DFT results

Fe2NiZnC in P4/mmm, on the lattice of Fe2NiZnN | GGA-PBEsol | v_t (polycrystal): 3.463 km/s | θ_D from the mean sound velocity: 528.4 K
Ir1 Mo1 O5 in Pmma | GGA-PBEsol (remark: without LO-TO splitting) | highest-frequency Γ mode without LO–TO splitting: 842 cm⁻¹
SrTaH7 in P21/m, at 3 GPa | HSE | longest Ta bond length in the first coordination shell: 2.021 Å | volumetric change: -5.575 %
InAlPSb in P3m1, on the lattice of InGaPSb | GW (G0W0 from HSE06) | calculated E_g (direct): 0.996 eV
NiZrO3 in R-3 | HSE | m_h* (harmonic average over directions): 1.528 m_0 | largest on-site spin moment: 1.752 μ_B
Co1 Hf1 Mn1 Pt1 in Pmmm | PET-OMat-S (machine-learned potential) (remark: without LO-TO splitting) | highest-frequency Γ mode without LO–TO splitting: 242 cm⁻¹
H1 Hf1 I1 Te1 in R3m, shear strain of +4.5% between the [1-100] and [0001] directions | DD-PBE0 | calculated bandgap: 2.0 eV
Cu2 S4 Si1 Sr1 in I-42m | DFT-LDA | ΔH_f: -1.0 eV/atom
Ge4 Ni1 Ti1 in F222 | r²SCAN | cell length a: 5.301 Å | unit-cell parameter b: 8.377 Å | c: 8.493 Å | crystallographic density D_x: 6.993 g/cm3 | avg. NN distance r_NN: 2.554 Å
Ho2CN2O2 in P-3m1, at 10 GPa | CAM-B3LYP | calculated bandgap: 8.1 eV
GeCu2O4 in C2/c, -0.5% biaxial strain in the (110) plane | HSE | cell length a: 5.563 Å | c: 9.837 Å | crystallographic density D_x: 5.755 g/cm3 | avg. NN distance r_NN: 1.814 Å | smallest first-neighbour distance of copper: 1.936 Å | longest Cu bond length in the first coordination shell: 1.946 Å
TaFe2 in Fd-3m | PET-OMat-S (machine-learned potential) | lowest zone-centre optic mode frequency (negative when imaginary): 123.5 cm⁻¹
Al2 N4 Sn1 Zn1 in Pm | GGA-PBEsol | m_h* (harmonic average over directions): 0.493 m_0 | modulus of rigidity (Hill average): 86.31 GPa | Hill-averaged Young's modulus: 221.8 GPa | Voigt-Reuss-Hill Poisson ratio ν_VRH: 0.285 | longitudinal wave velocity of the polycrystalline aggregate: 7.483 km/s
Co1 Pd2 Pt2 in I4/mmm | SevenNet-l3i5 (machine-learned potential) | lowest zone-centre optic mode frequency (negative when imaginary): 71.04 cm⁻¹
Pt7 W1 in Fm-3m | DFT-LDA (remark: doubtful: it includes the strain energy of another functional's geometry) | ΔH_f: -0.1 eV/atom
P4 Pd1 Sn3 in Pc | r²SCAN | crystallographic density D_x: 5.004 g/cm3 | avg. NN distance r_NN: 2.438 Å | cell length a: 7.081 Å | unit-cell parameter b: 8.223 Å | c: 7.110 Å | conventional unit cell angle β: 109.9 °
K1 Nb2 O6 Sc1 in I-42m | MACE-MPA-0 (machine-learned potential) | cell volume per atom: 13 Å3/atom
Mn1 Sc1 Se3 in Pnma | HSE | calculated bandgap: 0.0 eV
RbYbBr3 in Pm-3m | HSE | Voigt-Reuss-Hill Poisson ratio ν_VRH: 0.273 | longitudinal wave velocity of the polycrystalline aggregate: 2.920 km/s | v_t (polycrystal): 1.632 km/s | θ_D from the mean sound velocity: 163.4 K
C2 Sn1 Ta4 Zn1 in P-6m2 | r²SCAN | ΔH_f: -0.4 eV/atom
Co6 Ni1 Ti1 in P4/mmm, P4/mmm ordered phase, 33% dissimilar pairs | N12 | density of states within about 0.4 eV of the Fermi energy: 1.281 states/eV per atom | spin polarization near E_F: -50.08 % | largest on-site spin moment: 1.526 μ_B
Fe3 In1 Pt4 in Pmmm | rMGGAC (remark: doubtful) | magnetic moment per atom: 0.4 Bohr magnetons per atom
Al1 Ni3 Pd2 in C2/m | PET-OMat-S (machine-learned potential) | ΔH_f: -0.2 eV/atom
Ni6Cu2SnPb11 in Pm | MACE-MPA-0 (machine-learned potential) | lowest zone-centre optic mode frequency (negative when imaginary): 35.62 cm⁻¹
Al4 As1 In1 P4 in I-4 | r²SCAN | K_0: 83 GPa
Al5 In2 P5 Sb2 in R3m | MACE-MPA-0 (machine-learned potential) | ΔH_f: -0.3 eV/atom
Cr2 La1 Si2 in I4/mmm | r²SCAN | density of states within about 0.2 eV of the Fermi energy: 0.453 states/eV per atom | largest on-site spin moment: 3.459 μ_B
Cu1 Ir2 Zr3 in Cmmm, [001] axis strained uniaxially by -4.5% | MGGAC | density of states within about 0.2 eV of the Fermi energy: 0.649 states/eV per atom
scheelite-type BaWO4 in I41/a, started as I41/a | r²SCAN | cell length a: 5.653 Å | c: 12.66 Å | crystallographic density D_x: 6.322 g/cm3 | avg. NN distance r_NN: 1.952 Å | closest interatomic contact involving tungsten: 1.794 Å; vs experiment: a = 5.64, c = 12.689 Å (tetragonal), density 6.4 g/cm³ (tetragonal)
VMo2TaSe8 in P3m1, +0.75% uniaxial strain along [11-20] | rev-vdW-DF2 | density of states within about 0.4 eV of the Fermi energy: 0.326 states/eV per atom | spin polarization near E_F: -10.12 % | largest on-site spin moment: 0.864 μ_B | E_strained − E_unstrained: 0.495 meV per atom | axial stress under uniaxial loading (tensile positive): 1.058 GPa
Ag1 Cu2 I4 in P-42m, +1% biaxial strain parallel to (110) | GFN1-xTB (tight binding) | cell volume per atom: 34 Å3/atom
Rb2SnBr2I2 in I4/mmm | r²SCAN | crystallographic density D_x: 3.780 g/cm3 | avg. NN distance r_NN: 3.186 Å | cell length a: 5.765 Å | c: 18.59 Å | mean bond length between the Sn site and its 6 nearest neighbours: 2.974 Å